Calculated properties

At the r²SCAN, with faces that a learned potential relaxed and DFT didn't level, Al₄C₃ (space group #227) shows a formation energy of a 5 nm nanoparticle from MLIP-relaxed slabs (no DFT relaxation) of 0.010 eV atom⁻¹.

At the r²SCAN+rVV10, with faces that a learned potential relaxed and DFT didn't level, YSbTe (space group #139) (face: (0 0 1)) shows a formation energy of a 5 nm nanoparticle from MLIP-relaxed slabs (no DFT relaxation) of -1.129 eV atom⁻¹.

According to PBEsol, with faces that a learned potential relaxed and DFT didn't, PtPbS₂ (space group #100) has a formation energy of a 5 nm nanoparticle from MLIP-relaxed slabs (no DFT relaxation) of -0.299 eV atom⁻¹.

According to r²SCAN, with faces that a learned potential relaxed and DFT didn't, Sm₂O₃ (space group #164) has a formation energy of a 5 nm nanoparticle from MLIP-relaxed slabs (no DFT relaxation) of -3.578 eV atom⁻¹.